First-principles data

hybrid DFT (HSE06) predicts that ZrSeS2 (space group P21/m) has a theoretical electronic band gap of 1.19 eV.
hybrid DFT (HSE06) gives AlVO3 (space group R-3) a site magnetic moment (max.) of 1.50 Bohr magnetons, a saturation magnetization of 0.00 T and a FM stabilisation energy against the most favourable competing order of -34 meV per magnetic atom.
RPBE predicts that a (211)-oriented surface of Au (gold) (space group Im-3m) has a H adsorption energy (RPBE) of 0.43 eV, a Cl adsorption energy (RPBE) of 0.14 eV and a ΔE_H* − ΔE_Cl* (RPBE) of 0.29 eV.
RPBE predicts that a (20-1)-oriented surface of Sr2Cd3Ga (space group Cm) (remark: on the first side of (20−1), next to Cd, Ga and Sr) has an activation barrier Ea for N2(ads) dissociation calculated with the RPBE functional of 2.59 eV, an activation barrier Ea for dissociating gaseous N2 on the surface, calculated with the RPBE functional of 2.46 eV, a DFT-RPBE energy of side-by-side N2 dissociation products of 1.08 eV and an ETS for N2 dissociation in RPBE of 2.463 eV.
DFT (r2SCAN) gives FeZn6 (space group C2/m) a net magnetization of 0.32 μ_B/atom.
DFT (r2SCAN) predicts that TiTa5C4 (space group C2/m) has an elongation of the Wulff shape of 1.03, a Wulff shape flatness of 1.03, a fractional area of the dominant set of symmetry-equivalent faces on the Wulff polyhedron of 52 %, an area-averaged γ of the equilibrium crystal shape (ECS) of 2.475 J/m^2, a formation energy of a 5 nm nanoparticle of -0.432 eV/atom and an equilibrium morphology sphericity of 0.86.
DFT (PBEsol) gives HfVB4 (space group P6/mmm) a formation energy per atom of -0.90 eV/atom.
DFT (r2SCAN) gives a neutral vacant Pt site (Va_Pt) in TbPt2Al (space group Pnma) (Pt-rich) an E_form of 2.42 eV.
DFT (r2SCAN) predicts that a (100)-oriented surface of HgBeSe2 (space group I-42d) has a surface energy γ of 0.46 J/m^2.
DFT (r2SCAN) gives a (010)-oriented surface of La2Cu9In3 (space group Pnnm) a vacuum work function of 3.24 eV.
r²SCAN+rVV10 predicts that Ba2GeN (space group P21/c) has a volume per atom of 29.3 Å3/atom.
DFT (r2SCAN) gives a (110)-oriented surface of ThB6 (thorium hexaboride) (space group Pm-3m) a vacuum work function of 3.15 eV. In the lab, ThB6 (Pm-3m) shows a work function of 2.92 eV (Richardson plot, thermionic emission).
the study of a defect in HSE06 (with r²SCAN+rVV10's lattice and size correction) predicts that Mn on In's site in CdInPSe (space group R3m) has an EA − E_VBM of the defect (HSE06) of 0.38 eV and a deepest defect level from the nearest band edge (HSE06) of 0.38 eV.
RPBE predicts that a (100)-oriented surface of inverse perovskite Nd3SnN has a N adsorption energy (RPBE) of -1.50 eV.
DFT (r2SCAN) gives RbMo3S3 (space group P63/m) a crystal density of 4.91 g/cc, an E_compound − E_competing phases of -44 meV per atom and a cohesive energy per atom of 4.74 eV/atom.
DFT (r2SCAN) gives TaV3C2 (space group Imma) a formation energy per atom of -0.50 eV/atom.